DFT results

Task: estimate the DFT-HSE06 result for the Al_Si-H_i complex in low quartz (SiO2) (charge -1, spin 1/2, about C1 symmetry, nucleus: O with 2 Si at 1.60 to 1.63 Å, 2.41 Å from the atom with the most spin) (remark: this charge is never the stable one).
Answer: smallest-magnitude principal value of the ¹⁷O hyperfine tensor -9.75 MHz, ¹⁷O A-tensor eigenvalue of intermediate magnitude -9.82 MHz, largest-magnitude principal value of the ¹⁷O hyperfine tensor -21.6 MHz and core-polarization contribution to the ¹⁷O isotropic hyperfine coupling constant 2.71 MHz